Simulation summary

formula, symmetry, case, functional, result
ZrTi2Sn2Se10, C2/m, "sheet, 2 layers", HISS, theoretical bandgap 1.08 eV
ordered Zr1.5Ti0.5CoNiGe2, No. 6, -, PBEsol, atomic volume 14.7 A^3/atom
A15 Cr3Pt, -, "Sn substituting for Pt, x_Sn = 12.5%", r²SCAN, a 4.654 Å; avg. dopant–NN distance (12 neighbors) 2.661 Å; relative variation of the volume per atom 1.137 %
MgS3Zn2(010) slab, No. 44, t_film = 17.4 Å, LDA, IP 6.65 eV
Co3Ni3Pt(0001) slab, No. 176, t_film = 4.1 Å, PBEsol, density of states within about 0.2 eV of the Fermi energy 1.263 states/eV per atom; spin polarization ratio near the Fermi energy -78.11 %; highest spin magnetic moment among all atomic sites 1.926 μB
MgY3N, R-3c, -, r²SCAN, density of states within about 0.2 eV of the Fermi energy 0.771 states/eV per atom
Tl3ClBr2, Immm, "(001) surface, 13.7 Å film", HSE06, nearest-neighbor distance averaged over all atoms 3.149 Å; geometric slab thickness excluding atomic radii 11.65 Å; minimum interatomic distance 3.052 Å
beta-Hg, No. 139, "neutral interstitial Hg, 32 atoms/cell", PBEsol, largest displacement magnitude among host-lattice atoms 0.803 Å
U2W(100) slab, No. 139, t_film = 5.1 Å, r²SCAN, density of states within about 0.2 eV of the Fermi energy 2.447 states/eV per atom
CaLaRh2Sn4, No. 2, -, r²SCAN, density of states within about 0.4 eV of the Fermi energy 0.398 states/eV per atom; mixing energy relative to CaRhSn2 and LaRhSn2 in the Cmcm structure 2.447 meV per atom
LuPd2Si(100) slab, No. 62, t_film = 10.7 Å, SevenNet-l3i5 (machine-learned potential), γ_surf 1.39 J m-2
Fe3Sn, -, "film, in (10-10) orientation,, ca. 9 Å thick, outermost tin exchanged for lead", HSE06, total magnetic moment per atom 2.09 μB/atom